Calculated properties

amorphous HfO2 film surface with an areal OH density of 6.7/nm², reaction [C2H5O]* + Hf(MeCp)2Me(OMe) → Me* + [C2H5O]Hf(MeCp)2(OMe) (Hf(MeCp)2Me(OMe) = methoxo(methyl)bis(methylcyclopentadienyl)hafnium) at a full inhibitor layer of ethanol (bound by EtOH + OH* → C2H5O* + H2O; 5.9 per nm²), 1.19 nm² cell, gas at 10 Pa
functional: transition-state theory on ωB97M-V//r2SCAN+rVV10
remark: not checked against measurements; a higher saddle may lie on the way; one patch of a glass that a learned potential made; with estimated vibrations
log₁₀ of the net reaction rate per surface site (s⁻¹) at 150 °C, side reactions ignored: -35.0
log₁₀ of the net reaction rate per surface site (s⁻¹) at 250 °C, side reactions ignored: -29.1
log₁₀ of the net reaction rate per surface site (s⁻¹) at 350 °C, side reactions ignored: -25.1

clean TiN(100), reaction [C4H9S]* + WF6 → F* + [C4H9S]WF5 at a full inhibitor layer of butanethiol (bound by BuSH → C4H9S* + ½ H2; 5.6 per nm²), less one molecule per cell,, 1.78 nm² cell, gas at 10 Pa
functional: transition-state theory on optB88-vdW//r2SCAN+rVV10
remark: not checked against measurements; from a constrained structure, not a true saddle; other bonds change too; the reference layer relaxed to a lower form; the top may be a constrained point on the way into the layer; with estimated vibrations
log₁₀ of the net reaction rate per surface site (s⁻¹) at 250 °C, side reactions ignored: -2.0
log₁₀ of the net reaction rate per surface site (s⁻¹) at 400 °C, side reactions ignored: -1.7
log₁₀ of the net reaction rate per surface site (s⁻¹) at 550 °C, side reactions ignored: -1.5

Ru(0001), with a quarter layer of O in hcp hollows (2×2), reaction MoO2Cl2 → MoO2Cl* + Cl* at a full inhibitor layer of (dimethylamino)trimethylsilane (bound by SiMe3(NMe2) → SiC3H9* + C2H6N*; 1.1 per nm²), less one molecule per cell,, 1.76 nm² cell, gas at 10 Pa
functional: transition-state theory on r2SCAN+rVV10
remark: not checked against measurements; an upper limit; with estimated vibrations
log₁₀ of the net reaction rate per surface site (s⁻¹) at 250 °C, side reactions ignored: 4.2
log₁₀ of the net reaction rate per surface site (s⁻¹) at 400 °C, side reactions ignored: 4.2
log₁₀ of the net reaction rate per surface site (s⁻¹) at 550 °C, side reactions ignored: 4.1

bare Cu(111), reaction [C4H9S]* + Hf(OiPr)4 → OiPr* + [C4H9S]Hf(OiPr)3 (Hf(OiPr)4 = tetraisopropoxohafnium) at a full inhibitor layer of butanethiol (bound by BuSH → C4H9S* + ½ H2; 6.1 per nm²), less one molecule per cell,, 1.48 nm² cell, gas at 10 Pa
functional: transition-state theory on optB88-vdW//r2SCAN+rVV10
remark: not checked against measurements; a higher saddle may lie on the way; a surface atom is drawn up, over an unknown barrier; an inhibitor lifts off the surface, over an unknown barrier; from a constrained structure, not a true saddle; the separated products may be too high; the true top may be higher; with estimated vibrations
log₁₀ of the net reaction rate per surface site (s⁻¹) at 150 °C, side reactions ignored: -19.2
log₁₀ of the net reaction rate per surface site (s⁻¹) at 250 °C, side reactions ignored: -15.9
log₁₀ of the net reaction rate per surface site (s⁻¹) at 350 °C, side reactions ignored: -13.8

amorphous SiO2 film surface with an areal OH density of 4.1/nm², reaction C4H11O2Si* + H2O → C4H12O3Si + H* at a full inhibitor layer of butyltrihydroxysilane (bound by Si(nBu)(OH)3 + H* → SiC4H11O2* + H2O; 2.8 per nm²), 1.45 nm² cell, gas at 10 Pa
functional: transition-state theory on ωB97M-V//r2SCAN+rVV10
remark: r2SCAN+rVV10 missed its lab check on layers' densities and losses; one patch of a glass that a learned potential made; the slab has a lower form
log₁₀ of the net reaction rate per surface site (s⁻¹) at 150 °C, side reactions ignored: -12.3
log₁₀ of the net reaction rate per surface site (s⁻¹) at 250 °C, side reactions ignored: -10.0
log₁₀ of the net reaction rate per surface site (s⁻¹) at 350 °C, side reactions ignored: -8.4
log₁₀ of the net reaction rate per surface site (s⁻¹) at 450 °C, side reactions ignored: -7.2

amorphous MoO3 with 4.1 OH per nm² (a model of molybdenum's native oxide), carrying the product of Ru(dmbd)(CO)3 → Ru(dmbd)(CO)2* + CO, reaction Ru(dmbd)(CO)2* + H2 → Ru(dmbd)(CO)(H2)* + CO, 1.46 nm² cell, gas at 10 Pa
functional: transition-state theory on optB88-vdW//r2SCAN+rVV10
remark: not checked against measurements; from a constrained structure, not a true saddle; its electronic state is in doubt; one patch of a glass that a learned potential made; the precursor's own reaction is doubtful; with estimated vibrations
log₁₀ of the net reaction rate per surface site (s⁻¹) at 150 °C, side reactions ignored: -12.7
log₁₀ of the net reaction rate per surface site (s⁻¹) at 250 °C, side reactions ignored: -9.6
log₁₀ of the net reaction rate per surface site (s⁻¹) at 350 °C, side reactions ignored: -7.4
log₁₀ of the net reaction rate per surface site (s⁻¹) at 450 °C, side reactions ignored: -5.8

bare (010) surface plane of NiSi (Pnma indexing, shortest cell edge along b), reaction MoO2Cl2 → MoOCl2* + O* at a full inhibitor layer of aniline (bound by aniline → C6H6N* + H*; 2.7 per nm²), 1.13 nm² cell, gas at 10 Pa
functional: transition-state theory on optB88-vdW//r2SCAN+rVV10
remark: not checked against measurements; the product can fall back, so it assumes a further step that takes 1 s; the slab has a lower form; with estimated vibrations
log₁₀ of the net reaction rate per surface site (s⁻¹) at 250 °C, side reactions ignored: -7.4
log₁₀ of the net reaction rate per surface site (s⁻¹) at 400 °C, side reactions ignored: -5.8
log₁₀ of the net reaction rate per surface site (s⁻¹) at 550 °C, side reactions ignored: -4.7

clean Mo(110), reaction MoF6 → MoF5* + F* at a full inhibitor layer of 3-hexyne (bound by hexyne → C6H9* + ½ H2; 3.3 per nm²), 1.54 nm² cell, gas at 10 Pa
functional: transition-state theory on r2SCAN+rVV10
remark: not checked against measurements; from a constrained structure, not a true saddle; the adsorbed precursor is ionized, so this holds only at about one per cell; the product can fall back, so it assumes a further step that takes 1 s; the rate leaves out the wait in a deeper state, so may be far too fast; the top may be a constrained point on the way into the layer; with estimated vibrations
log₁₀ of the net reaction rate per surface site (s⁻¹) at 250 °C, side reactions ignored: 4.2
log₁₀ of the net reaction rate per surface site (s⁻¹) at 400 °C, side reactions ignored: 4.1
log₁₀ of the net reaction rate per surface site (s⁻¹) at 550 °C, side reactions ignored: 2.3

H-terminated Si(100)-(2×1), one H per surface dimer atom, reaction Si-H* + Hf(OiPr)4 → Si-Hf(OiPr)3* + iPrOH (Hf(OiPr)4 = tetraisopropoxohafnium), 2.36 nm² cell, gas at 10 Pa
functional: transition-state theory on optB88-vdW//r2SCAN+rVV10
remark: r2SCAN+rVV10 missed its lab check on sticking probabilities; with estimated vibrations
log₁₀ of the net reaction rate per surface site (s⁻¹) at 150 °C, side reactions ignored: -6.2
log₁₀ of the net reaction rate per surface site (s⁻¹) at 250 °C, side reactions ignored: -5.4
log₁₀ of the net reaction rate per surface site (s⁻¹) at 350 °C, side reactions ignored: -4.9
log₁₀ of the net reaction rate per surface site (s⁻¹) at 450 °C, side reactions ignored: -4.6

W(110) surface covered by half a monolayer of oxygen on triply coordinated sites in a (2×1) pattern, reaction Ru(tmm)(CO)3 → Ru(tmm)(CO)2* + CO* (Ru(tmm)(CO)3 = tricarbonyl(trimethylenemethane)ruthenium) at a full inhibitor layer of (dimethylamino)trimethylsilane (bound by SiMe3(NMe2) → SiC3H9* + C2H6N*; 1.2 per nm²), less one molecule per cell,, 1.70 nm² cell, gas at 10 Pa
functional: transition-state theory on optB88-vdW//r2SCAN+rVV10
remark: not checked against measurements; from a constrained structure, not a true saddle; other bonds change too; the product can fall back, so it assumes a further step that takes 1 s; the top may be a constrained point on the way into the layer; with estimated vibrations
log₁₀ of the net reaction rate per surface site (s⁻¹) at 150 °C, side reactions ignored: -10.9
log₁₀ of the net reaction rate per surface site (s⁻¹) at 250 °C, side reactions ignored: -11.8
log₁₀ of the net reaction rate per surface site (s⁻¹) at 350 °C, side reactions ignored: -12.4

adsorbate-free amorphous Al2O3, reaction Ru(tmm)(CO)3 → RuC7H6O3* (in which its C bonds to the surface's O; Ru(tmm)(CO)3 = tricarbonyl(trimethylenemethane)ruthenium), 1.11 nm² cell, gas at 10 Pa
functional: transition-state theory on rev-vdW-DF2//r2SCAN+rVV10
remark: this method missed its lab check on sticking probabilities; one patch of a glass that a learned potential made; the adsorbed molecule has a nearly broken bond; the product can fall back, so it assumes a further step that takes 1 s; with estimated vibrations
log₁₀ of the net reaction rate per surface site (s⁻¹) at 150 °C, side reactions ignored: -3.8
log₁₀ of the net reaction rate per surface site (s⁻¹) at 250 °C, side reactions ignored: -5.9
log₁₀ of the net reaction rate per surface site (s⁻¹) at 350 °C, side reactions ignored: -7.3
log₁₀ of the net reaction rate per surface site (s⁻¹) at 450 °C, side reactions ignored: -8.3

hydrogen-passivated Si0.5Ge0.5(100)-(2×1) surface with a single H on every dimer atom, reaction Si-H* + MoO2Cl2 → Si-Cl* + MoHO2Cl, 1.22 nm² cell, gas at 10 Pa
functional: transition-state theory on r2SCAN+rVV10
remark: this method missed its lab check on sticking probabilities; one random arrangement of the alloy; with estimated vibrations
log₁₀ of the net reaction rate per surface site (s⁻¹) at 150 °C, side reactions ignored: -6.9
log₁₀ of the net reaction rate per surface site (s⁻¹) at 250 °C, side reactions ignored: -5.7
log₁₀ of the net reaction rate per surface site (s⁻¹) at 350 °C, side reactions ignored: -4.8
log₁₀ of the net reaction rate per surface site (s⁻¹) at 450 °C, side reactions ignored: -4.2